O-covered buckled-dimer Si₀.₅Ge₀.₅(100)-p(2×2) (13.1 O per nm², starting from the bare surface), 1.23 nm² cell
functional: r²SCAN+rVV10
remark: a rebuilt layer, which a real surface needn't reach; one random arrangement of the alloy
pre-modification mean Bader charge, lifted surface Ge bonded to 2 added O: 0.02 e
average Bader charge after modification on lifted surface Ge bonded to 2 added O: 1.36 e

initially clean GaAs(110) after adsorption of 17.7 H atoms per nm², 1.35 nm² cell
functional: r²SCAN+rVV10
remark: a rebuilt layer, which a real surface needn't reach
pre-modification mean Bader charge, lifted surface As bonded to 2 added H: -0.63 e
average Bader charge after modification on lifted surface As bonded to 2 added H: 0.17 e
average length on the unmodified surface of the back bonds to Ga that stay intact, for surface As later lifted and bonded to 2 added H: 2.417 Å
⟨d(As–Ga)⟩ after modification (unbroken back bonds, lifted surface As bound to 2 added H): 2.495 Å

surface-hydroxylated (111)-oriented MgO with 13.1 OH/nm² in bridging positions, modified by adsorption of 8.7 HCl/nm², 0.92 nm² cell
functional: r²SCAN+rVV10
remark: a rebuilt layer, which a real surface needn't reach
pre-modification mean Bader charge, lifted surface O bonded to 1 added H: -1.43 e
average Bader charge after modification on lifted surface O bonded to 1 added H: -1.29 e

initially bare Ge(100), with buckled dimers (p(2×2)), after adsorbing 9.4 N per nm², 1.28 nm² cell
functional: r²SCAN+rVV10
remark: a rebuilt layer, which a real surface needn't reach
mean Bader charge before modification of surface Ge bonded to 2 N of the added atoms: 0.03 e
post-modification mean Bader charge of surface Ge bound to 2 added N: 1.07 e
starting mean length of the surviving Ge–Ge back bonds at surface Ge to which 2 added N will be bonded: 2.491 Å
mean Ge–Ge back-bond length after modification, intact back bonds of surface Ge bonded to 2 added N: 2.473 Å

S-covered Nb(110) at a coverage of 19.6 S atoms/nm², starting from the clean surface, 0.92 nm² cell
functional: r²SCAN+rVV10
remark: a rebuilt layer, which a real surface needn't reach
pre-modification mean Bader charge, lifted surface Nb bonded to 4 added S: -0.10 e
average Bader charge after modification on lifted surface Nb bonded to 4 added S: 0.89 e
mean Nb–Nb back-bond length before modification (intact bonds, lifted surface Nb bonded to 4 added S): 2.837 Å
bond length d_avg after modification (unbroken backbonds to Nb neighbors, lifted surface Nb coordinated to 4 added S): 3.196 Å

initially bare In0.5Ga0.5As(110), after adsorbing 11.0 Cl per nm², 1.46 nm² cell
functional: r²SCAN+rVV10
remark: a rebuilt layer, which a real surface needn't reach; the alloy is an ordered stand-in
pre-modification mean Bader charge, lifted surface Ga bonded to 2 added Cl: 0.67 e
average Bader charge after modification on lifted surface Ga bonded to 2 added Cl: 1.19 e
average length on the unmodified surface of the back bonds to As that stay intact, for surface Ga later lifted and bonded to 2 added Cl: 2.431 Å
⟨d(Ga–As)⟩ after modification (unbroken back bonds, lifted surface Ga bound to 2 added Cl): 2.497 Å

O-covered Ir(111) at a coverage of 23.6 O atoms/nm², starting from the clean surface, 0.76 nm² cell
functional: r²SCAN+rVV10
remark: a rebuilt layer, which a real surface needn't reach; r2SCAN+rVV10's magnetism here may be an artefact
mean Bader charge before modification of surface Ir bonded to 1 O of the added atoms: 0.05 e
post-modification mean Bader charge of surface Ir bound to 1 added O: 0.26 e
starting mean length of the surviving Ir–Ir back bonds at surface Ir to which 1 added O will be bonded: 2.709 Å
mean Ir–Ir back-bond length after modification, intact back bonds of surface Ir bonded to 1 added O: 2.690 Å

(001) surface of anatase TiO₂, initially clean, following adsorption of 10.9 HCl nm⁻², 1.28 nm² cell
functional: r²SCAN+rVV10
remark: a rebuilt layer, which a real surface needn't reach; the starting surface has a lower form
mean Bader charge before modification of surface Ti bonded to 1 Cl of the added atoms: 2.30 e
post-modification mean Bader charge of surface Ti bound to 1 added Cl: 2.31 e
mean Ti–O back-bond length before modification, for back bonds that stay intact, surface Ti bonded to 1 of the added Cl: 1.944 Å
mean d(Ti–O) of intact back bonds, post-modification, surface Ti with 1 added Cl: 1.921 Å

4H-SiC(000-1), with one H on each top C atom, after adsorbing 8.1 H per nm², 0.98 nm² cell
functional: r²SCAN+rVV10
remark: a rebuilt layer, which a real surface needn't reach; on the hexagonally stacked one of this polytype's two terraces
pre-modification mean Bader charge, lifted surface Si bonded to 3 added H: 2.91 e
average Bader charge after modification on lifted surface Si bonded to 3 added H: 2.80 e
average length on the unmodified surface of the back bonds to C that stay intact, for surface Si later lifted and bonded to 3 added H: 1.873 Å
⟨d(Si–C)⟩ after modification (unbroken back bonds, lifted surface Si bound to 3 added H): 1.862 Å

AlN(0001), with OH on three in four of the top Al atoms and H2O on the rest, after adsorbing 1.0 HF per nm², 1.00 nm² cell
functional: r²SCAN+rVV10
remark: a rebuilt layer, which a real surface needn't reach; the polar slab has an unscreened field; the starting surface has a lower form
pre-modification mean Bader charge, lifted surface Al bonded to 1 added F: 2.52 e
average Bader charge after modification on lifted surface Al bonded to 1 added F: 2.61 e

N-covered Mo(211) at a coverage of 2.1 N atoms/nm², starting from the clean surface, 0.97 nm² cell
functional: r²SCAN+rVV10
remark: its electronic state is in doubt; r2SCAN+rVV10's magnetism here may be an artefact
mean Bader charge before modification of surface Mo bonded to 1 N of the added atoms: -0.03 e
post-modification mean Bader charge of surface Mo bound to 1 added N: 0.33 e
starting mean length of the surviving Mo–Mo back bonds at surface Mo to which 1 added N will be bonded: 2.685 Å
mean Mo–Mo back-bond length after modification, intact back bonds of surface Mo bonded to 1 added N: 2.741 Å

initially bare Ru(10-10), after adsorbing 4.4 H per nm², 0.92 nm² cell
functional: r²SCAN+rVV10
remark: its electronic state is in doubt; r2SCAN+rVV10's magnetism here may be an artefact
mean Bader charge before modification of surface Ru bonded to 1 H of the added atoms: -0.04 e
post-modification mean Bader charge of surface Ru bound to 1 added H: 0.07 e
starting mean length of the surviving Ru–Ru back bonds at surface Ru to which 1 added H will be bonded: 2.627 Å
mean Ru–Ru back-bond length after modification, intact back bonds of surface Ru bonded to 1 added H: 2.641 Å

β-Si3N4(0001) with 6.0 OH and 6.0 NH per nm², after adsorbing 2.7 HF per nm², 1.50 nm² cell
functional: r²SCAN+rVV10
remark: a rebuilt layer, which a real surface needn't reach; the starting surface has a lower form
pre-modification mean Bader charge, lifted surface N bonded to 2 added H: -2.01 e
average Bader charge after modification on lifted surface N bonded to 2 added H: -1.10 e

initially bare c-TaN(100), with 7.8 N per nm² each exchanged for 2 O, 0.77 nm² cell
functional: r²SCAN+rVV10
remark: a rebuilt layer, which a real surface needn't reach; r2SCAN+rVV10's magnetism here may be an artefact; the slab may be too thin; the starting surface has a lower form
pre-modification mean Bader charge, lifted surface Ta bonded to 3 added O: 1.90 e
average Bader charge after modification on lifted surface Ta bonded to 3 added O: 2.75 e
average length on the unmodified surface of the back bonds to N that stay intact, for surface Ta later lifted and bonded to 3 added O: 2.214 Å
⟨d(Ta–N)⟩ after modification (unbroken back bonds, lifted surface Ta bound to 3 added O): 1.911 Å